- InGaZnO4 in the amorphous phase, In atom (neighbours O at 2.10, 2.10, 2.12, 2.15 and 2.18 Å; nearest metal In at 3.19 Å; 4.06 Å from the defect) at interstitial H (charge 0; as H on metal; nearest metals Zn at 2.0 Å, Ga at 2.5 Å, Zn at 2.6 Å, Ga at 2.8 Å and Ga at 3.2 Å): LAK on r2SCAN geometries (remark: a learned potential made the glass; the structure isn't a minimum in HSE06; this form is never the stable one in HSE06) s-channel spin population in the atom's projector augmented-wave sphere 0.001 electrons, atomic p spin population (PAW sphere) 0.004 electrons, d contribution to the atomic spin moment inside the PAW sphere 0.003 electrons